First-principles data

With r2SCAN on r2SCAN+rVV10 geometries, we obtain for one CO molecule in hydrogenated amorphous silicon carbonitride (SiCN:H) with 39% H (modelled as Si36N22C28H54) (at one cell's bottleneck, in a ring of 12 Si, 5 C and 7 N atoms, centred 1.38 Å from the nearest atom of the undisturbed glass, closest contact C to H 2.02 Å) (remark: not checked against measurements; the glass is a bond-switching model; for the intact gas, which may also react with the glass) an E_a for permeation (highest transition state on the easiest route through the glass vs. the free gas) of 1.56 eV and a diffusion activation energy E_D (maximum along the most favourable pathway through the glass, measured from the most stable site) of 1.71 eV. With r2SCAN+rVV10//rev-vdW-DF2, we obtain for the reaction Mo(CH2CHCH2)4(g) + 2 CH3OH(g) → Mo(s) + 4 CH3CHCH2(g) + 2 HCHO(g) (remark: this method missed its lab check, putting depositions too far uphill) a ZPE-uncorrected reaction energy (electronic energies only) of 0.49 eV, a Gibbs free energy of reaction at 200 °C and 1 bar partial pressure of each gas of -2.68 eV, a Gibbs free energy of reaction at 300 °C and 1 bar partial pressure of each gas of -3.28 eV and a Gibbs free energy of reaction at 400 °C and 1 bar partial pressure of each gas of -3.86 eV. Calculations on Mo vacancy diffusion in tetragonal molybdenum disilicide in I4/mmm, no. 139 (self-diffusion) with r²SCAN (remark: a structure wasn't relaxed in its final electronic state) yield a defect relaxation volume in the ground state of -2.9 Å^3 and a relaxation volume at the saddle point of 7.9 Å^3. Calculations on Mn5Si3-type Zr5Si3 (r2SCAN-optimized geometry) with r2SCAN + Boltzmann transport with a constant mean free path (remark: this method missed its lab check; a component's sign depends on the scattering that is assumed; the bands' parts of the mean Hall coefficient nearly cancel, so unequal scattering could change even its sign) yield a 295 K ordinary Hall coeff. (low field, B along a, − for electrons, + for holes) of -1.28 ×10⁻¹⁰ m³/C, a normal Hall coefficient at 295 K in a weak magnetic field parallel to c (negative for n-type conduction) of 3.45 ×10⁻¹⁰ m³/C and an ordinary Hall coefficient R_0 in the weak-field limit at 295 K, averaged over directions (negative for electron-like carriers) of 0.292 ×10⁻¹⁰ m³/C. With scalar-relativistic r2SCAN, we obtain for a single gas-phase pair of neutral La and Ir atoms (lowest electronic state found, classical scattering, repulsive part of the potential, La projectile on a stationary Ir target, lab-frame energy) (remark: not checked against measurements) an elastic stopping cross section at 172 eV of 448 eV Å², an elastic stopping cross section at 517 eV of 934 eV Å², an elastic stopping cross section at 1723 eV of 1870 eV Å² and an elastic stopping cross section at 5168 eV of 3190 eV Å². With r2SCAN with HSE06 band edges, we obtain for substitutional N (N_Si) in diamond cubic silicon in Fd-3m, no. 227 (best-case growth conditions for incorporation, μ_N = -2.23 eV and μ_Si = 0 eV with the elemental standard states as zero) (remark: not checked against measurements) a formation energy at the VBM for charge state 0 of 3.82 eV, a formation energy at the VBM for charge state -1 of 4.78 eV and a formation energy with the Fermi level at midgap of 3.82 eV. With r2SCAN+rVV10, we obtain for the reaction N-H* + HfCl4 → N-HfCl3* + HCl (first ligand exchange) on amorphous Si3N4 with 4.3 NH2 and 4.3 NH per nm² (cell cross-section 1.16 nm² parallel to the surface) (remark: not checked against measurements; its edge-sharing tetrahedra may be unusually reactive; one patch of a glass that a learned potential made) a reaction energy after desorption of the gaseous product, relative to the separated reactants of -0.58 eV, an E_rxn with the gaseous product still adsorbed, relative to the separated reactants of -0.99 eV and a desorption energy of the gaseous product of 0.41 eV. With ωB97M-V/C-PCM//B3LYP-D4, we obtain for the aqueous cleavage of the Si-O bond of Si(OH)2-O in the ring Si(OH)2O(SiH2O)2 (a cluster model of strained SiO2) by HF2⁻ (3 further explicit waters, etchant at 1 mol/L, associative path) (remark: this method missed its lab check) an overall free-energy barrier ΔG‡ (25 °C, largest climb from the reactants or any earlier minimum) of 40.8 kJ/mol and a log₁₀(k_TST/s⁻¹) per bond (25 °C, [etchant] = 1 M) of 5.6. With LAK with a full core hole on r2SCAN geometries, we obtain for an O atom (neighbours Ga at 1.88 Å (which has 5 O), Ga at 1.94 Å (5 O), Zn at 2.13 Å (6 O), In at 2.49 Å (6 O)) in amorphous 4:1:1 indium-gallium-zinc oxide (sample 2, generated by quenching, no defect introduced, smeared by 1 eV, energy axis anchored to the peak position measured for ZnO) (remark: not checked against measurements; a learned potential made the glass) an O K-edge absorption cross section at the 1st of 3 peaks of 1.47 Mb, an O K-edge XAS intensity at the top of peak 2 of 3 (as a cross section) of 0.57 Mb and an O K-edge XANES peak cross-section (peak 3 of 3) of 0.41 Mb. Calculations on an O atom (bonded to 3 Ga and 1 Zn; to 2 Ga and 2 Zn without the defect; 3.07 Å from the defect) at interstitial H (charge -1; as H on metal; nearest metals Zn at 1.6 Å, Zn at 1.6 Å, Zn at 2.6 Å, Zn at 2.8 Å and Zn at 3.5 Å) in a-Ga-Zn-O (cation ratio Ga:Zn = 1:2) with r²SCAN (remark: not checked against measurements; a learned potential made the glass; usually not the lowest form at this charge; includes a lasting rearrangement of the glass; without the cell's charged background, about 0.2 eV higher per unit of positive charge; with the core hole its sign may differ) yield an O 1s BE shift (initial state only) vs. mean O BE of the defect-free film of -0.17 eV and an O 1s binding energy shift in the initial-state approximation, relative to the same atom without the defect of -0.17 eV. Calculations on NH3(ads) → NH2(ads) + H(ads) on acetylacetonate-covered Ir(111) (3.1 ligands/nm²) (1.61 nm² cell, acac: acetylacetonate) with optB88-vdW//rev-vdW-DF2 (remark: the same calculation in rev-vdW-DF2 missed its lab check on clean surfaces' barriers; the layer has a lower arrangement that the search missed; the layer rearranges into a lower form than its reference; the search may have missed a lower arrangement of the layer) yield a transition-state energy relative to the gas-phase reactant of 0.48 eV. Calculations on the aqueous conversion of [Fe(C3H6NO3)(H2O)4]²⁺ (octahedral, sextet, ligand bound by 1 alcohol O and 1 carboxyl O, protonated at amine N) to [Fe(C3H7NO3)(OH)(H2O)4]²⁺ (octahedral, sextet, ligand bound by 1 carboxyl O, protonated at alcohol O and amine N) (balanced by liquid water; ligand, in any protonation state: L-serinate) with ωB97M-V/SMD//B3LYP-D4 with 12 explicit outer waters and a learned potential's vibrations (remark: not checked against measurements; unsure by about 10 kJ/mol) yield a standard Gibbs free energy change at 25 °C of 17.0 kJ/mol.